First-principles data

crystal	symmetry	theory	remark	result
NaBrF4	I-4	GGA-PBEsol	-	C11 8.87 GPa; C12 5.79 GPa; C13 4.28 GPa; C33 3.07 GPa; C44 0.62 GPa
LaTaSi	P4/nmm, No. 129	PET-OMAD-S (machine-learned potential)	-	C11 91.72 GPa; C12 133.3 GPa; C13 41.48 GPa; C33 76.38 GPa; C44 18.49 GPa
LaSc2Si3	P4/mmm	PET-OMat-S (machine-learned potential)	doubtful: the cell is unstable against strain in DFT	C11 60.97 GPa; C12 122.9 GPa; C13 55.08 GPa; C33 107.5 GPa; C44 12.59 GPa
Au2SiSb	R-3m	PET-OMAD-S (machine-learned potential)	-	C11 152.8 GPa; C12 93.72 GPa; C13 92.26 GPa; C33 127.0 GPa; C44 37.47 GPa
TiRuRhGe	F4̄3m, No. 216	GGA-PBEsol	doubtful: the cell is unstable against strain in DFT	C11 138.9 GPa; C12 278.5 GPa; C44 83.74 GPa
La₄In₃Ga	R3̄m, No. 166	PET-OMAD-S (machine-learned potential)	-	C11 75.28 GPa; C12 54.52 GPa; C13 29.74 GPa; C33 105.9 GPa; C44 1.30 GPa
In₂AgZn	P4mm, No. 99	GGA-PBEsol	doubtful: the cell is unstable against strain in DFT	C11 81.31 GPa; C12 44.49 GPa; C13 46.64 GPa; C33 87.21 GPa; C44 -16.35 GPa
Ca4SSe2Te	P-4m2	GGA-PBEsol	doubtful: the cell is unstable against strain in DFT	C11 33.37 GPa; C12 83.57 GPa; C13 23.08 GPa; C33 20.35 GPa; C44 1.41 GPa
Ta₂Pt	I4/mmm, No. 139	EAM (force field)	doubtful: it relaxed to a cell whose proportions differ from the given one's by over 8%	C11 344.9 GPa; C12 69.12 GPa; C13 151.1 GPa; C33 226.7 GPa; C44 40.29 GPa
B₇NP₆	I4̄m2, No. 119	PET-OMat-S (machine-learned potential)	-	C11 387.8 GPa; C12 25.87 GPa; C13 73.59 GPa; C33 357.4 GPa; C44 -810.8 GPa
Sr₂Sc₂O₅	P4/mmm, No. 123	MACE-MPA-0+D3(BJ) (machine-learned potential)	-	C11 169.8 GPa; C12 172.5 GPa; C13 62.41 GPa; C33 147.9 GPa; C44 45.10 GPa
PbBi₂SnO₆	R3, No. 146	GGA-PBEsol	doubtful: the cell is unstable against strain in DFT	C11 140.5 GPa; C12 130.6 GPa; C13 62.34 GPa; C33 70.11 GPa; C44 23.58 GPa
Na2HgSiTe4	I-42m	vdW-DF3-opt2	-	C11 29.10 GPa; C12 25.00 GPa; C13 19.34 GPa; C33 39.40 GPa; C44 -5.97 GPa
KAgO	P4/nmm, No. 129	SevenNet-l3i5 (machine-learned potential)	doubtful: the cell is unstable against strain in DFT	C11 17.59 GPa; C12 85.58 GPa; C13 30.09 GPa; C33 52.60 GPa; C44 12.20 GPa
Mg₂ZrPt₄Ge	P4/mmm, No. 123	HSE	doubtful: the cell is unstable against strain in DFT	C11 194.3 GPa; C12 84.89 GPa; C13 161.4 GPa; C33 171.1 GPa; C44 70.87 GPa
KNaHgTe2	I-4m2	PET-OMat-S (machine-learned potential)	-	C11 35.95 GPa; C12 8.47 GPa; C13 7.29 GPa; C33 29.30 GPa; C44 0.09 GPa
TiCu₂Ir	Fm3̄m, No. 225	PET-OMat-S (machine-learned potential)	doubtful: the cell is unstable against strain in DFT	C11 123.9 GPa; C12 203.2 GPa; C44 101.5 GPa
NaLiS2	P-6m2	SevenNet-l3i5 (machine-learned potential)	-	C11 38.99 GPa; C12 36.44 GPa; C13 1.19 GPa; C33 101.9 GPa; C44 -6.10 GPa
Ti₃Se	R3̄c, No. 167	MACE-MPA-0 (machine-learned potential)	-	C11 139.2 GPa; C12 101.1 GPa; C13 71.58 GPa; C33 107.2 GPa; C44 3.57 GPa
Ba2MgCl6	P-62m	PET-OMat-S (machine-learned potential)	-	C11 52.33 GPa; C12 28.38 GPa; C13 24.54 GPa; C33 62.37 GPa; C44 -69.76 GPa
Zr₆Sn₂O	Fm3̄m, No. 225	GGA-PBEsol	doubtful: the cell is unstable against strain in DFT	C11 91.12 GPa; C12 147.3 GPa; C44 45.50 GPa
MgTa₂Ti	P4/mmm, No. 123	MACE-MPA-0 (machine-learned potential)	-	C11 218.8 GPa; C12 54.03 GPa; C13 86.49 GPa; C33 169.3 GPa; C44 71.71 GPa
Na3LiO2	P-4m2	SevenNet-l3i5+D3(BJ) (machine-learned potential)	-	C11 79.81 GPa; C12 55.64 GPa; C13 22.25 GPa; C33 112.7 GPa; C44 -172.7 GPa
MgPb₃O₄	P4̄3m, No. 215	MACE-MPA-0 (machine-learned potential)	doubtful: the cell is unstable against strain in DFT	C11 75.57 GPa; C12 55.10 GPa; C44 -13.23 GPa
MoNiAl₂	P4mm, No. 99	GGA-PBEsol	doubtful: the cell is unstable against strain in DFT	C11 271.4 GPa; C12 75.52 GPa; C13 106.2 GPa; C33 227.0 GPa; C44 -68.87 GPa
ScAlPAs	P4̄m2, No. 115	PET-OMAD-S (machine-learned potential)	-	C11 104.5 GPa; C12 38.07 GPa; C13 60.07 GPa; C33 104.9 GPa; C44 -2.41 GPa
LaBiCu₂O₂Te₂	P4mm, No. 99	r²SCAN	-	C11 140.8 GPa; C12 43.39 GPa; C13 50.12 GPa; C33 89.76 GPa; C44 -115.3 GPa
CsLi₂TaS₄	I4̄2m, No. 121	Hartree-Fock	-	C11 26.98 GPa; C12 32.21 GPa; C13 12.11 GPa; C33 30.01 GPa; C44 5.60 GPa; highest zone-center phonon frequency of the computed cell 458.5 cm^-1
InSnSb	F4̄3m, No. 216	PBEsol+D3(BJ)	doubtful: the cell is unstable against strain in DFT	C11 39.19 GPa; C12 48.37 GPa; C44 -18.40 GPa
Zr3Te	Pm-3m	MACE-MPA-0 (machine-learned potential)	doubtful: the cell is unstable against strain in DFT	C11 122.2 GPa; C12 139.9 GPa; C44 58.45 GPa
CsSrP	R-3m	PET-OMat-S (machine-learned potential)	-	C11 27.63 GPa; C12 12.02 GPa; C13 15.79 GPa; C33 35.98 GPa; C44 8.48 GPa
Sn₂GeSiAs₄	I4̄2m, No. 121	PET-MAD-S 1.6 (machine-learned potential)	doubtful: the cell is unstable against strain in DFT	C11 87.26 GPa; C12 52.79 GPa; C13 26.05 GPa; C33 22.87 GPa; C44 10.02 GPa